DFT results

PW91 run on hexagonal SnGe (No. 186) (remark: doubtful) finished: mean density of states in a window of roughly ±0.2 eV centred on EF = 0.033 states/eV per atom
revPBE run on Mg3Cd, (111) film, about 8 Å thick, with Hg for the outermost Cd (remark: doubtful) finished: mean density of states in a window of roughly ±0.2 eV centred on EF = 0.510 states/eV per atom
optB88-vdW run on orthorhombic IrCu2Al3 (No. 65) finished: mean density of states in a window of roughly ±0.2 eV centred on EF = 0.248 states/eV per atom
WC run on monoclinic NbMo (100) (No. 10), 9.3 Å thick film finished: mean density of states in a window of roughly ±0.2 eV centred on EF = 0.681 states/eV per atom
PW91 run on hexagonal TaPbSe2 (11-20) (No. 187), 6.8 Å thick film (remark: doubtful) finished: mean density of states in a window of roughly ±0.2 eV centred on EF = 0.306 states/eV per atom
PBE+D3(BJ) run on monoclinic TiSnS4 (No. 12), sheet, 3 ML (remark: doubtful) finished: mean density of states in a window of roughly ±0.2 eV centred on EF = 0.150 states/eV per atom
PBEsol run on TiSe, (100) film, about 10 Å thick, with S for the outermost Se finished: mean density of states in a window of roughly ±0.2 eV centred on EF = 0.806 states/eV per atom
PBEsol run on CuAl, (110) film, with a thickness of about 10 Å finished: mean density of states in a window of roughly ±0.2 eV centred on EF = 0.328 states/eV per atom
PBE+D3(BJ) run on TaAsCl (R3m) finished: mean density of states in a window of roughly ±0.2 eV centred on EF = 0.515 states/eV per atom, average electron speed at the Fermi level = 3.770 10⁵ m/s
PBE run on trigonal TaGeSi (0001) (No. 153), 13.4 Å thick film finished: mean density of states in a window of roughly ±0.2 eV centred on EF = 0.628 states/eV per atom
PBEsol run on L10 NiFe (110), 5.3 Å thick film finished: mean density of states in a window of roughly ±0.2 eV centred on EF = 1.027 states/eV per atom, spin polarization ratio near the Fermi energy = -65.01 %, maximum atom-resolved spin moment = 2.954 μB
optB86b-vdW run on trigonal germanium diselenide (No. 164) finished: mean density of states in a window of roughly ±0.2 eV centred on EF = 0.313 states/eV per atom, average electron speed at the Fermi level = 3.329 10⁵ m/s
PBEsol run on B32 LiZn (111), 7.0 Å thick film (remark: doubtful) finished: mean density of states in a window of roughly ±0.2 eV centred on EF = 0.487 states/eV per atom
WC run on D03 triiron aluminide finished: mean density of states in a window of roughly ±0.2 eV centred on EF = 0.905 states/eV per atom, average electron speed at the Fermi level = 2.485 10⁵ m/s, spin polarization ratio near the Fermi energy = -46.81 %, maximum atom-resolved spin moment = 2.397 μB; vs experiment: ordered moment = 1.46 μB (D03, for Fe, Fe1 site)
PBE run on tetragonal HfZrN2 (110) (No. 123), 6.8 Å thick film finished: mean density of states in a window of roughly ±0.2 eV centred on EF = 0.360 states/eV per atom
PBEsol run on PdZnAl (F-43m), (110) surface, 6.2 Å film finished: mean density of states in a window of roughly ±0.2 eV centred on EF = 0.363 states/eV per atom